First-principles data

Compound & System & Method & Remark & Result \\
\hline
methylated amorphous SiO$_{2}$ with 2.8 Si-CH$_{3}$/nm² and 1.4 OH/nm² (model of SiOCH) & bis(ethylcyclopentadienyl)ruthenium adsorbed on a full inhibitor layer of hexamethyldisilazane (bound by SiMe3(NHSiMe3) + H* → SiC3H9* + SiC3H11N; 0.7 per nm²), 1.45 nm² surface unit cell & transition-state theory on r2SCAN+rVV10 & not checked against measurements; one patch of a glass that a learned potential made; the slab may have a lower form; with estimated vibrations & Arrhenius desorption activation energy of the intact molecule at 250 °C 0.60 eV; log10(ν$_{des}$ / s⁻¹) for desorption of the intact molecule at 250 °C 18.2; log10 of the molecular desorption rate constant in s⁻¹ at 150 °C 11.0; log10 of the molecular desorption rate constant in s⁻¹ at 250 °C 12.4 \\
amorphous Si$_{3}$N$_{4}$ with surface densities of 4.3 NH$_{2}$ and 4.3 NH per nm² & dichlorobis(cyclopentadienyl)hafnium adsorbed on a full inhibitor layer of acetylacetone (enol) (bound by Hacac + NH2* → C5H7O2* + NH3; 3.4 per nm²), less one molecule per cell,, 1.16 nm² surface unit cell & transition-state theory on rev-vdW-DF2//r2SCAN+rVV10 & not checked against measurements; one patch of a glass that a learned potential made; the slab has a lower form; with estimated vibrations & Arrhenius desorption activation energy of the intact molecule at 250 °C 0.80 eV; log10 of the molecular desorption rate constant in s⁻¹ at 150 °C 8.1; log10 of the molecular desorption rate constant in s⁻¹ at 250 °C 9.9; log10 of the molecular desorption rate constant in s⁻¹ at 350 °C 11.2 \\
amorphous Al2O3 with 7.2 OH per nm² & Mo(CO)6 adsorbed on a full inhibitor layer of HCOOH (bound by HCOOH + OH* → CHO2* + H2O; 4.5 per nm²), less one molecule per cell,, 1.11 nm² cell & transition-state theory on r2SCAN+rVV10 & not checked against measurements; one patch of a glass that a learned potential made; the slab has a lower form; with estimated vibrations & Arrhenius desorption activation energy of the intact molecule at 250 °C 0.57 eV; log10(ν$_{des}$ / s⁻¹) for desorption of the intact molecule at 250 °C 16.4; log10 of the molecular desorption rate constant in s⁻¹ at 150 °C 9.6; log10 of the molecular desorption rate constant in s⁻¹ at 250 °C 11.0; log10 of the molecular desorption rate constant in s⁻¹ at 350 °C 11.8 \\
aminated monoclinic HfO2(001), with 3.8 bridging NH2 and 3.8 bridging OH per nm² & (dimethylamino)trimethylsilane adsorbed, 1.06 nm² cell & transition-state theory on HSE06-D3(BJ)//r2SCAN+rVV10 & not checked against measurements; the slab has a lower form & Arrhenius desorption activation energy of the intact molecule at 250 °C 0.75 eV; log10 of the molecular desorption rate constant in s⁻¹ at 150 °C 8.5; log10 of the molecular desorption rate constant in s⁻¹ at 250 °C 10.2; log10 of the molecular desorption rate constant in s⁻¹ at 350 °C 11.3; log10 of the molecular desorption rate constant in s⁻¹ at 450 °C 12.2 \\
pristine W(110) & (cyclopentadienyl)tris(dimethylamido)hafnium adsorbed on a full inhibitor layer of benzaldehyde (bound by benzaldehyde → C7H5O* + ½ H2; 2.0 per nm²), 1.48 nm² surface unit cell & transition-state theory on optB88-vdW//r2SCAN+rVV10 & not checked against measurements; with estimated vibrations & Arrhenius desorption activation energy of the intact molecule at 250 °C 0.90 eV; log10 of the molecular desorption rate constant in s⁻¹ at 150 °C 8.3; log10 of the molecular desorption rate constant in s⁻¹ at 250 °C 10.4; log10 of the molecular desorption rate constant in s⁻¹ at 350 °C 11.8 \\
pristine Ru(0001) & tricarbonyl(2,3-dimethylbutadiene)ruthenium adsorbed on a full inhibitor layer of aniline (bound by aniline → C6H6N* + ½ H2; 1.9 per nm²), less one molecule per cell,, 1.57 nm² surface unit cell & transition-state theory on rev-vdW-DF2//r2SCAN+rVV10 & not checked against measurements; with estimated vibrations & Arrhenius desorption activation energy of the intact molecule at 250 °C 3.67 eV; log10 of the molecular desorption rate constant in s⁻¹ at 150 °C -24.0; log10 of the molecular desorption rate constant in s⁻¹ at 250 °C -15.6; log10 of the molecular desorption rate constant in s⁻¹ at 350 °C -9.9 \\